{"formula": "ScMn4Al8", "sg": "No. 139", "case": "neutral Mn-site vacancy (V_{Mn}), 26-atom cell, from the pure elements", "xc": "HSE06", "remark": "doubtful: it includes the strain energy of another functional's geometry", "formation energy [eV]": 0.5}
{"formula": "Ga2AlAs3", "sg": "R3", "case": "neutral As vacancy (site 3 of 4), 48-atom cell, from the pure elements", "xc": "OFR2", "remark": "doubtful: it includes the strain energy of another functional's geometry", "formation energy [eV]": 3.7}
{"formula": "Pd5InGe", "sg": "No. 123", "case": "neutral Ge-site vacancy (V_{Ge}), 28-atom cell, from the pure elements", "xc": "HSE06", "remark": "doubtful: it includes the strain energy of another functional's geometry", "formation energy [eV]": 3.9}
{"formula": "Cd2Hg2SSe3", "sg": "No. 160", "case": "neutral Se-site vacancy (V_{Se}) (next to 1 Cd and 3 Hg), 32-atom cell, from the pure elements", "xc": "revTPSS", "remark": "doubtful: it includes the strain energy of another functional's geometry", "formation energy [eV]": 1.9}
{"formula": "ordered SnS1.2Se0.8", "sg": "No. 156", "case": "neutral Sn-site vacancy (V_{Sn}) (site 2 of 5), 45-atom cell, from the pure elements", "xc": "r²SCAN+D3(BJ)", "formation energy [eV]": 3.2}
{"formula": "Nb5W", "sg": "Cmmm", "case": "neutral Nb vacancy (next to 12 Nb and 2 W), 24-atom cell, Nb-rich", "xc": "HSE06", "remark": "doubtful: it includes the strain energy of another functional's geometry", "formation energy [eV]": 3.7}
{"formula": "MgZr3N", "sg": "Pmmm", "case": "neutral Zr vacancy (site 2 of 2), 30-atom cell, from the pure elements", "xc": "PET-MAD-S 1.6 (machine-learned potential)", "formation energy [eV]": 2.9}
{"formula": "In2Ga2STe5", "sg": "No. 8", "case": "neutral Te-site vacancy (V_{Te}) (next to 2 In), 30-atom cell, from the pure elements", "xc": "PBEsol", "formation energy [eV]": 0.7}
{"formula": "In4PAs2Sb", "sg": "No. 115", "case": "neutral P-site vacancy (V_{P}), 32-atom cell, from the pure elements", "xc": "HSE06", "remark": "doubtful: it includes the strain energy of another functional's geometry", "formation energy [eV]": 2.9}
{"formula": "Ca3Pd4Al4", "sg": "No. 121", "case": "neutral Ca-site vacancy (V_{Ca}), 33-atom cell, from the pure elements", "xc": "HSE06", "remark": "doubtful: it includes the strain energy of another functional's geometry", "formation energy [eV]": 2.7}
{"formula": "NaBaHgBi", "sg": "No. 216", "case": "neutral interstitial Ba (Ba_{i}), 32-atom cell, from the pure elements", "xc": "r²SCAN+SOC", "remark": "doubtful: it includes the strain energy of another functional's geometry", "formation energy [eV]": 1.0}
{"formula": "Ta2W2S3Se5", "sg": "No. 156", "case": "neutral antisite Se on the W sublattice (Se_{W}) (site 1 of 2), 48-atom cell, from the pure elements", "xc": "rVV10", "formation energy [eV]": 4.5}
{"formula": "ordered Hf0.75Zr0.25Ru", "sg": "No. 47", "case": "neutral Ru-site vacancy (V_{Ru}) (next to 8 Hf), 32-atom cell, from the pure elements", "xc": "HSE06", "remark": "doubtful: it includes the strain energy of another functional's geometry", "formation energy [eV]": 3.0}
{"formula": "LaFe3Ge2", "sg": "No. 194", "case": "neutral antisite La on the Fe sublattice (La_{Fe}) (7-fold site), 36-atom cell, from the pure elements", "xc": "HSE06", "remark": "doubtful: it includes the strain energy of another functional's geometry", "formation energy [eV]": 2.9}
{"formula": "W2SSeTe2", "sg": "No. 156", "case": "neutral Se-site vacancy (V_{Se}), 24-atom cell, from the pure elements", "xc": "HSE06", "remark": "doubtful: it includes the strain energy of another functional's geometry", "formation energy [eV]": 3.4}
{"formula": "YNi3Si2", "sg": "No. 194", "case": "neutral Si-site vacancy (V_{Si}), 36-atom cell, from the pure elements", "xc": "r²SCAN", "formation energy [eV]": 2.9}